Computed values

With RPBE, we obtain for Zr diffusion along the Σ3 (112)[1-10] symmetric tilt grain boundary in bcc Mo (remark: the same calculation in r2SCAN missed its lab check) a solute segregation energy from the preferred site in bulk molybdenum (negative for binding) of -0.04 eV.